fluorinated β-Ga2O3(010), with 11.6 F per nm², top Ga atom (originally bonded to 3 F and 2 O) carrying 3 OH (the surface has 3 F fewer), 1.37 nm² cell | r²SCAN+rVV10 (remark: a state may be metastable; the surface is metastable, as it has a lower form) | q_Bader(Ga) 2.01 e | total Bader charge on the ligands -1.90 e | outward shift of the Ga atom 0.02 Å | shortest gallium–surface bond length 1.85 Å | number of unbroken bonds between the Ga atom and the surface 2